Calculated properties

- FeCo2InN (P4/mmm), P substituting for N, 1 in 6: DFT-PBEsol substitution energy E_sub 0.77 eV
- PdSn (P63/mmc), (11-20) surface, 8.1 Å film: DFT-r2SCAN mean NN distance 2.677 Å, distance between the top and bottom atomic planes of the slab 6.107 Å, shortest interatomic distance 2.655 Å
- magnesium selenide (P4₂/mnm), As on the Se site, 1 out of 16: MS2 net spin magnetisation per cell 1 μ_B, highest spin magnetic moment among all atomic sites 0.326 μ_B
- o-hafnium dioxide (Pca2₁), Pb on the Hf site, 1 out of 8: r²SCANh calculated largest gap near EF 3.596 eV, calculated E_LUMO − E_HOMO 3.596 eV; vs experiment: undoped HfO2 (phase not stated): band gap = 5.9 eV